First-principles data

According to DFT-HSE06, Pb₄CdSe₅ [I4/m] has a formation energy of -0.60 eV per atom.